First-principles data

formula, symmetry, system, method, calculated band gap [eV], measured
B1 YN, -, +1.5% strain applied along the [001] axis, TM, 0.2, unstrained YN (Fm-3m): band gap 1.5 eV
C52H46O4, #2, at 3 GPa, M06-2X, 4.8, -